Calculated properties

With DD-r2SCANH, we obtain for CsKLi$_2$O$_2$ in Cm a computed band gap of 4.85 eV.
Calculations on NbCo$_2$Ti in Fm$\bar{3}$m with optB88-vdW yield a computed band gap of 0.00 eV.
With rSCAN, we obtain for Al2BP3 in P3m1 (-1.5% biaxial strain in the (0001) plane, other dimensions held) a computed band gap of 1.18 eV.
With LDA, we obtain for LaInC in P4/nmm (constrained to the LaInO lattice) a computed band gap of 0.00 eV.